Simulation summary

According to HSE, F6 In1 Pd1 in P-1, No. 2 has a magnitude of the largest Pd magnetic moment within atomic spheres of 0.64 μB.
According to HSE, Cl6 Cr1 K1 Sr1 in P-31c, No. 163 has a magnitude of the largest Cr magnetic moment within atomic spheres of 2.78 μB.